{"formula": "cubic silver antimony selenide", "sg": "Fd-3m", "xc": "r²SCAN", "effective hole mass m_h* along the direction of largest mass [mₑ]": 0.36, "splitting between the top two valence bands at the VBM [eV]": 0.01, "smallest splitting between the lowest and next conduction bands near the conduction band minimum [eV]": 0.00, "minimum energy spacing between the highest and second-highest valence bands near the band edge [eV]": 0.00, "m*_max (electrons and holes, all directions) [mₑ]": 0.36}
{"formula": "Zr3Ni3Sb4", "sg": "I-43d", "case": "no spin", "xc": "r²SCAN", "calculated density [g/cm^3]": 8.28, "cohesive energy per atom [eV per atom]": 4.84}